HSE06 hybrid DFT gives Pt₅NiGe₄ [Amm2, No. 38] (remark: doubtful: it includes the strain energy of another functional's geometry) an energy of formation of -0.5 eV per atom.
r2SCAN meta-GGA predicts that Sc₂Ag₃ [I4/mmm, No. 139] has an energy of formation of -0.3 eV per atom.
optB88-vdW gives Nb2CrMo3 [R-3m] (remark: doubtful: it includes the strain energy of another functional's geometry) an energy of formation of 0.1 eV per atom.
LAK gives Zr₃Re₈Al [P3m1, No. 156] (remark: doubtful: it includes the strain energy of another functional's geometry) an energy of formation of -0.4 eV per atom.
BEEF-vdW gives Ti₃AgS₆ [R3̄, No. 148] (remark: doubtful: it includes the strain energy of another functional's geometry) an energy of formation of -1.2 eV per atom.
DFT (PBEsol) gives Y₆AgAuZn₄ [I4/mmm, No. 139] an energy of formation of -0.4 eV per atom.
PET-OMat-S (machine-learned potential) gives Pt2NiCu5 [P-4m2] an energy of formation of -0.1 eV per atom.
SG4 predicts that Sc₄Cu₅Ag [Amm2, No. 38] has an energy of formation of -0.2 eV per atom.
r²SCAN+D3(BJ) gives TaPdNiTe3 [P21/m] an energy of formation of -0.4 eV per atom.
r2SCAN meta-GGA gives YScCu [I4mm, No. 107] an energy of formation of -0.1 eV per atom.
HSE06 hybrid DFT predicts that CrAl₄ [I4/m, No. 87] (remark: doubtful: it includes the strain energy of another functional's geometry) has an energy of formation of 0.1 eV per atom. As measured, CrAl4 (ε) has a formation enthalpy of -85.9 kJ/mol.
HSE06+D3(BJ) predicts that a 2D sheet of Ta₂W₃S₈Se₂ [Cm, No. 8] (1 layer) (remark: doubtful: it includes the strain energy of another functional's geometry) has an energy of formation of -0.9 eV per atom.